ωB97M-V/SMD//B3LYP-D4 with no outer waters gives aqueous [Cu(NH3)(OH)] (linear, singlet) a Wiberg bond order from Cu to ammonia of 0.27 and a Wiberg bond order from Cu to hydroxide of 0.30.